DFT results

Compound & Space group & Functional & Density [g/cm³] & Energy above competing phases [meV/atom] & Cohesive energy [eV/atom] & States at Fermi level [per eV per atom] \\
\hline
Ca₃Zn₂Ge₃ & Cmcm, no. 63 & r²SCAN & 4.34 & 77 & 3.19 & 0.25 \\